At the rev-vdW-DF2//r2SCAN+rVV10 level, the reaction H* + H* → H2(g) (recombinative desorption) at the two atoms of one dimer (Si-H and Si-H) on otherwise adsorbate-free Si(001)-(2×1) (slab model with a 2.36 nm² lateral cell) (remark: r2SCAN+rVV10 missed its lab check on barriers) shows an activation barrier of 2.32 eV and a reverse barrier (from the adsorbed products) of 0.56 eV. According to r2SCAN+rVV10, the reaction O-H* + AlEt3 → O-AlEt2* + C2H6 (first ligand exchange) on α-cristobalite SiO₂(101) with single silanols (one OH per surface Si) at 4.9 per nm² (slab model with a 1.63 nm² lateral cell) (remark: this method missed its lab check on barriers) has an activation barrier (from the adsorbed state) of 0.54 eV, a transition-state energy (relative to the separated reactants) of -0.80 eV and a reverse barrier (from the adsorbed products) of 1.72 eV. At the rev-vdW-DF2//r2SCAN+rVV10 level, the etch step *HfCl + HCl(g) → *HfCl-Cl + H (on 1 O) (HCl splitting its H-Cl bond; once the site has reacted with 1 HCl) on pristine monoclinic HfO₂(1̄11) (periodic surface cell, 1.31 nm² in area) (remark: not checked against measurements; a higher saddle may lie on the way; a lower path may exist; the saddle covers only a later part of the step) shows an activation barrier (from the start of the path) of 0.44 eV and a transition-state energy (relative to the separated reactants) of -0.53 eV. According to RPBE//r2SCAN+rVV10, the reaction N-MoF5* + NH3 + NH3 → N-MoF4(NH2)* + NH3·HF (co-reactant's ligand exchange; following N-H* + MoF6 → N-MoF5* + HF; the grafted Mo is bonded to one N of the surface; one surface proton has also moved) on β-Si₃N₄(0001) terminated with 6.0 NH₂ and 6.0 NH groups per nm² (slab model with a 1.50 nm² lateral cell) (remark: r2SCAN+rVV10 missed its lab check on barriers; the relay never takes the proton) has an activation barrier (from the adsorbed state) of 0.81 eV, a transition-state energy (relative to the separated reactants) of 0.69 eV and a reverse barrier (from an intermediate) of 0.31 eV. According to rev-vdW-DF2//r2SCAN+rVV10, the reaction SnH3* → SnH* + H2(g) (elimination from an adsorbed fragment; the group's H leaves with one of its own H atoms) at the two atoms of one dimer (Ge-SnH3 and Ge-H) on otherwise hydrogen-covered silicon (001)-(2×1) surface (slab model with a 2.36 nm² lateral cell) (remark: not checked against measurements; a higher saddle may lie on the way; the surface rearranged as it relaxed) has an activation barrier of 1.17 eV and a reverse barrier (from the adsorbed products) of 0.79 eV. According to rev-vdW-DF2//r2SCAN+rVV10, the etch step CCl4(g) → CCl (on 1 Ir) + Cl (on 1 Ir) + 2 Cl (each on 3 Ir) (CCl4 breaking its C-Cl bond) on clean Ir(111) surface (periodic surface cell, 1.02 nm² in area) (remark: not checked against measurements; a structure isn't fully relaxed) has an activation barrier (from the adsorbed state) of 0.17 eV, a transition-state energy (relative to the separated reactants) of -0.37 eV, a reverse barrier of 2.86 eV and an overall barrier (largest rise from any state to a later one) of 0.17 eV. According to HSE06-D3(BJ)//r2SCAN+rVV10, the etch step (*Ge)2(*GeF)GeF + HF(g) → (*Ge)2GeF2 + *GeHF (HF breaking the Ge-Ge dimer bond) on Ge(100)-(2×1), with one F on each dimer atom (1.28 nm² cell) (remark: r2SCAN+rVV10 missed its lab check on barriers) has an activation barrier (from the adsorbed state) of 1.29 eV, a transition-state energy (relative to the separated reactants) of 0.94 eV and a reverse barrier of 1.63 eV. At the rev-vdW-DF2//r2SCAN+rVV10 level, the reaction SiMe3Cl → SiMe3* + Cl* (SiMe3Cl = chlorotrimethylsilane) on clean TiN (100) facet (1.16 nm² of surface per supercell) (remark: r2SCAN+rVV10 missed its lab check on barriers; its electronic state is in doubt) shows an activation barrier (from the adsorbed state) of 0.90 eV and a transition-state energy (relative to the separated reactants) of 0.33 eV. At the rev-vdW-DF2//r2SCAN+rVV10 level, the reaction SiMe3(NMe2) → SiMe3* + NMe2* (SiMe3(NMe2) = (dimethylamino)trimethylsilane) on bare noncrystalline Al₂O₃ (1.11 nm² of surface per supercell) (remark: r2SCAN+rVV10 missed its lab check on barriers; one patch of a glass that a learned potential made) shows an activation barrier (from the adsorbed state) of 0.43 eV and a transition-state energy (relative to the separated reactants) of -1.33 eV. At the rev-vdW-DF2//r2SCAN+rVV10 level, the reaction Si2H6(g) + H* → SiH3* + SiH4(g) (exchange with a surface group; the molecule's Si atom gives one of its own H atoms to the leaving group, and takes the surface's) at a surface Si atom on H-terminated Si(001)-(2×1) with one subsurface P atom directly below the reaction site (slab model with a 2.36 nm² lateral cell) (remark: not checked against measurements) shows an activation barrier (from the adsorbed state) of 1.79 eV, a transition-state energy (relative to the separated reactants) of 1.45 eV, a reverse barrier (from the adsorbed products) of 1.91 eV and an overall barrier (largest rise from any state to a later one, desorption included) of 1.79 eV. At the r2SCAN+rVV10 level, the reaction BuSH → SH* + C4H9* (BuSH = butanethiol) on bare Cu(111) (0.88 nm² cell) (remark: this method missed its lab check on barriers) shows an activation barrier (from the adsorbed state) of 0.98 eV and a transition-state energy (relative to the separated reactants) of -0.16 eV. According to HSE06-D3(BJ)//r2SCAN+rVV10, the reaction Hf(NMe2)4 → Hf(NMe2)3* + NMe2* (dissociative adsorption) on bare hexagonal La2O3(0001) (slab model with a 1.20 nm² lateral cell) (remark: r2SCAN+rVV10 missed its lab check on barriers; the saddle may be that of another motion) has an activation barrier (from the adsorbed state) of 1.01 eV, a transition-state energy (relative to the separated reactants) of -2.07 eV, a reverse barrier of 0.05 eV and an overall barrier (largest rise from any state to a later one) of 1.01 eV. At the RPBE//r2SCAN+rVV10 level, the reaction CH3* → CH2* + H* (decomposition of an adsorbed fragment; the group's H moves to a surface C atom that is two bonds from its site) at two neighbouring top atoms (C-CH3 and bare C) on otherwise H-covered (0001̄) surface of 4H-SiC (slab model with a 0.98 nm² lateral cell) (remark: r2SCAN+rVV10 missed its lab check on barriers) shows an activation barrier of 1.26 eV and a reverse barrier of 1.39 eV. According to RPBE//r2SCAN+rVV10, the etch step *WF4 + *F → WF5(g) (the W is an adatom, and takes F from the terrace) on W(110) with a terrace F coverage of 3.5 nm⁻² (periodic surface cell, 1.13 nm² in area) (remark: not checked against measurements; the reference surface isn't in its lowest form; the surface rearranged as it relaxed) has an activation barrier of 0.84 eV and a reverse barrier (from an intermediate) of 0.20 eV.